Computed values

* CuPd5P2As2 in Fmm2, No. 42: DFT (PBEsol) N(E) within ~0.4 eV of EF 0.613 states/eV per atom, Cu3PAs–Pd3PAs mixing energy (Pmm2 endmembers as reference) 12.18 meV/atom
* Ta3Ge4Si2 in C222, No. 21: DFT (PBE) (remark: doubtful: it includes the strain energy of another functional's geometry) ΔHf -0.25 eV/atom
* rock salt LuS in Fm-3m, No. 225, (110) surface, 7.5 Å slab: DFT (PBEsol) (remark: doubtful) N(E) within ~0.2 eV of EF 0.476 states/eV per atom
* In5PAs4 in I-4m2, (100) surface, 4.3 Å film: r2SCAN meta-GGA avg. NN distance rNN 2.563 Å, vertical distance between the film's topmost and bottommost nuclei 2.899 Å, shortest interatomic distance 2.484 Å